Simulation summary

Crystal, Space group, Method, Remark, Result
AgAlGeSe4, I-4, r2SCAN, without LO-TO splitting, highest Γ-point phonon frequency 364 1/cm
K4Co7O16, P21, r2SCAN+rVV10, -, E_f -1.26 eV per atom